Task: estimate the r2SCAN meta-GGA result for FePt2Ni9 (#123).
Answer: total magnetic moment per atom 0.88 Bohr magnetons per atom

Task: estimate the PBE+U result for BaEu3F4Cl4 (P4mm).
Answer: total magnetic moment per atom 1.75 Bohr magnetons per atom

Q: What does DFT (PBE) give for CoAgCuAl (I-4m2)?
A: The total magnetic moment per atom is 0.00 Bohr magnetons per atom.

Q: What does DFT (PBEsol) give for Mn3PO7 (#160)?
A: The total magnetic moment per atom is 1.09 Bohr magnetons per atom.

Q: What does DFT (PBE) give for YNi4Zn4Al4 (I4/mmm)?
A: The total magnetic moment per atom is 0.00 Bohr magnetons per atom.

Task: estimate the PBE+U result for MgEuTl (#62).
Answer: total magnetic moment per atom 2.43 Bohr magnetons per atom

Q: What does DFT-LDA give for NdZn2Si2 (#139)?
A: The total magnetic moment per atom is 0.71 Bohr magnetons per atom.

Q: What does DFT (PBEsol) give for Mn2Ir3Au3 (P-4m2)?
A: The total magnetic moment per atom is 0.93 Bohr magnetons per atom.

Task: estimate the PW91 result for Co2PdPtCu4 (#99).
Answer: total magnetic moment per atom 0.48 Bohr magnetons per atom

Q: What does revPBE give for LuNi5 (#191) ((11-20) biaxial strain, ε_∥ = +2.4%, ε_⊥ = 0)?
A: The total magnetic moment per atom is 0.25 Bohr magnetons per atom.

Q: What does SCAN give for TaTi2VO8 (#47) (in the TaTi2NbO8 lattice)?
A: The total magnetic moment per atom is 0.16 Bohr magnetons per atom.

Task: estimate the DFT (PBEsol) result for Ru3O4 (#141) (in the Fe3O4 lattice).
Answer: total magnetic moment per atom 0.09 Bohr magnetons per atom

Task: estimate the SCAN result for B2 MnPd (#221) ((001) biaxial strain, ε_∥ = +1.5%, ε_⊥ = 0).
Answer: total magnetic moment per atom 0.00 Bohr magnetons per atom

Task: estimate the r2SCAN meta-GGA result for TaCoIr (Imma).
Answer: total magnetic moment per atom 0.52 Bohr magnetons per atom

Task: estimate the r2SCAN meta-GGA result for Co6TaGeSi (#174).
Answer: total magnetic moment per atom 0.55 Bohr magnetons per atom

Task: estimate the r2SCAN meta-GGA result for RbScMnF6 (Imma).
Answer: total magnetic moment per atom 0.00 Bohr magnetons per atom

Task: estimate the HSE06 hybrid DFT result for Ba2TiRuO6 (#25).
Answer: total magnetic moment per atom 0.20 Bohr magnetons per atom

Q: What does r2SCAN meta-GGA give for Cu2GaVSe4 (#82)?
A: The total magnetic moment per atom is 0.25 Bohr magnetons per atom.

Task: estimate the PBE+U result for V2Bi2Ga2O9 (#55).
Answer: total magnetic moment per atom 0.00 Bohr magnetons per atom

Task: estimate the DFT (PBE) result for Co2CuAl2 (R-3m) (-3.6% biaxial strain in the (0001) plane) (remark: doubtful).
Answer: total magnetic moment per atom 0.48 Bohr magnetons per atom

Task: estimate the r2SCAN+rVV10 result for Nb2TiVO8 (#12).
Answer: total magnetic moment per atom 0.23 Bohr magnetons per atom

Task: estimate the DFT (PBE) result for CuMnSb (I-4m2).
Answer: total magnetic moment per atom 0.00 Bohr magnetons per atom

Task: estimate the DFT (PBEsol) result for CoPtNi (#44) (ε_[100] = +0.75%, uniaxial).
Answer: total magnetic moment per atom 0.94 Bohr magnetons per atom

Task: estimate the DFT-LDA result for Cr3Si4As2 (#21).
Answer: total magnetic moment per atom 0.14 Bohr magnetons per atom